Calculated properties

Calculations on P_Ga in GaAs (gallium arsenide) (charge +1, spin 1/2, about C3v symmetry, nucleus: As with 1 P at 2.46 Å and 3 Ga at 2.48 to 2.49 Å, with the most spin, mean of 3 alike) with PBEsol on HSE06 geometries yield a ⁷⁵As nuclear quadrupole coupling constant of 126 MHz and a spin density integrated over the atom's Voronoi cell of 0.133 electrons.
With DD-PBE0 on HSE06 geometries, we obtain for the (F_O + As_Si) complex in α-quartz silica in P3221 (charge +1, spin 1/2, about C1 symmetry, nucleus: As with 3 O at 1.69 to 1.72 Å, part of the defect and with the most spin) (remark: this charge is never the stable one) a ⁷⁵As nuclear quadrupole coupling constant of -31.5 MHz and a spin density integrated over the atom's Voronoi cell of 0.427 electrons.
With PBEsol on HSE06 geometries, we obtain for As_Al in AlN (aluminum nitride) (charge -3, spin 1/2, about C1 symmetry, nucleus: As with 1 N at 2.01 Å and 2 Al at 2.52 to 2.58 Å, part of the defect and with the most spin) (remark: this charge is never the stable one) a ⁷⁵As nuclear quadrupole coupling constant of -296 MHz and a spin density integrated over the atom's Voronoi cell of 0.411 electrons.
Calculations on the (N_C + As_Si) complex in 4H-silicon carbide (4H polytype, charge +1, spin 1/2, on the hexagonal site of C and the quasi-cubic site of Si, about Cs symmetry, nucleus: As with 3 C at 1.92 Å, part of the defect and with the most spin) with DD-PBE0 on HSE06 geometries yield a ⁷⁵As nuclear quadrupole coupling constant of -23.3 MHz and a spin density integrated over the atom's Voronoi cell of 0.372 electrons.
Calculations on the (V_Si + As_Si) complex in Si (silicon) (charge 0, spin 1/2, about Cs symmetry, nucleus: As with 3 Si at 2.40 to 2.41 Å, part of the defect, 3.75 Å from the atom with the most spin) with hybrid DFT (HSE06) yield a ⁷⁵As nuclear quadrupole coupling constant of -91.7 MHz, an asymmetry parameter of the electric-field-gradient (EFG) tensor of 0.06, a spin density integrated over the atom's Voronoi cell of 0.013 electrons, a s-projected spin magnetization within the atom's PAW sphere of 0.002 electrons, a p-projected spin magnetization within the atom's PAW sphere of 0.002 electrons and a d-projected spin magnetization within the atom's PAW sphere of 0.001 electrons.
With r2SCAN on HSE06 geometries, we obtain for As on Hf's site in monoclinic HfO2 in P21/c (charge 0, spin 1/2, about C1 symmetry, nucleus: As with 3 O at 1.79 to 1.81 Å, part of the defect and with the most spin) (remark: this charge is never the stable one) a ⁷⁵As nuclear quadrupole coupling constant of -83.7 MHz and a spin density integrated over the atom's Voronoi cell of 0.328 electrons.